Computed values

Q: What does r2SCAN give for BaThP2O8 (C2/c)?
A: The atomic volume is 14 Å³ per atom.